Calculated properties

Task: estimate the DFT-r2SCAN result for Cr3Ga (Fm-3m).
Answer: compression modulus 111 GPa

Q: What does DFT-r2SCAN give for the (210) surface of CdTeSe (P213)?
A: The specific surface energy is 0.26 J/m².

Q: What does DFT-r2SCAN give for Na9TlCaPdSc4O14 (P-1)?
A: The volumetric mass density is 4.18 g/cm3, the E_compound − E_competing phases is 40 meV/atom and the E_coh per atom is 4.81 eV atom⁻¹.

Q: What does DFT-r2SCAN give for the (0001) surface of Zr2Nb (P-3m1)?
A: The vacuum work function is 3.06 eV.

Task: estimate the r2SCAN+D4 result for LuTe3 (Cmcm).
Answer: compression modulus 45 GPa

Task: estimate the DFT-r2SCAN result for Pt2HfO6 (P42/mnm).
Answer: atomic volume 11.5 Å^3/atom

Task: estimate the DFT-r2SCAN result for Ca2V2O7 (P-1).
Answer: compression modulus 76 GPa

Q: What does r2SCAN+rVV10 give for realgar (As4S4) (P21/c)?
A: The volumetric mass density is 3.55 g/cm3, the E_compound − E_competing phases is 24 meV/atom and the E_coh per atom is 3.21 eV atom⁻¹.
When it is measured, the density is 3.48 g/cm³ (realgar).